6-layer WSe<sub>2</sub> with AbA BcB CaC AbA BcB AbA stacking, sites lettered from the bottom, anions in capitals / rev-vdW-DF2 with spin-orbit coupling (remark: not checked against measurements) / site-averaged electrostatic potential difference φ_2 − φ_1 (layers indexed bottom to top): -42.5 mV / site-averaged electrostatic potential difference φ_3 − φ_2 (layers indexed bottom to top): -52.9 mV / site-averaged electrostatic potential difference φ_4 − φ_3 (layers indexed bottom to top): -52.9 mV / site-averaged electrostatic potential difference φ_5 − φ_4 (layers indexed bottom to top): -50.9 mV / site-averaged electrostatic potential difference φ_6 − φ_5 (layers indexed bottom to top): 40.4 mV